Computed values

alpha-quartz GeO2 [P3121], interstitial Ru | DFT-HSE06 (remark: a lower state may be missing; less sure for a partly filled d or f shell; a charge may not be stable; the carriers may be the host's own; the host's gap may be too narrow; this method missed its lab check) | trap level Et − Ev (4+/3+): 0.15 eV